SCAN+rVV10 predicts that Hf2ZnN (P6_3/mmc, #194) has a density of states N(E) averaged over approximately EF ± 0.2 eV of 0.368 states/eV per atom.